At the B3LYP-D4/C-PCM level, the first transition state in the aqueous cleavage of the Si-Si bond of SiH2(OH)-SiH2BH3⁻ (a cluster model of boron-doped silicon) by F⁻ (3 further explicit waters, etchant at 1 mol/L, associative path; at this point: Si-F forms) (remark: continuum solvation is poor at so high a charge) shows a Si-Si distance (bond to the leaving group) of 2.347 Å, a magnitude of the imaginary frequency of 104 cm-1, a Si-F distance (forming bond) of 2.295 Å and an angle between the forming bond and the bond to the leaving group of 85 degrees.

According to HSE06 on r2SCAN geometries, an O atom (bonded to 1 In and 2 Ga at 1.82 to 2.12 Å) in InGaZnO4 quenched into the amorphous state at 270 K ps⁻¹ (defect-free quenched configuration #2) (remark: such values missed their lab check; a learned potential made the glass) has a quadrupole coupling C_Q of ¹⁷O of 4.85 MHz.

According to scalar-relativistic PBE0, an isolated neutral V–Pt atom pair (energies in the center-of-mass system, classical scattering by the repulsive branch of the lowest state identified) (remark: not checked against measurements) has a momentum-transfer cross section (at 100 eV) of 4.11 Å², a momentum-transfer cross section (at 300 eV) of 2.70 Å², a momentum-transfer cross section (at 1000 eV) of 1.56 Å² and a momentum-transfer cross section (at 3000 eV) of 0.847 Å².

At the ωB97X-D3(BJ) level, gaseous SnF(OH)3⁻ (doublet, anion of: fluorotrihydroxotin) shows a Sn-F distance of 2.084 Å, a shortest Sn-O distance (center to ligand) of 2.005 Å, a longest Sn-O distance (center to ligand) of 2.057 Å, a smallest F-Sn-O angle of 88 degrees, a largest F-Sn-O angle of 173 degrees and a smallest O-Sn-O angle of 90 degrees.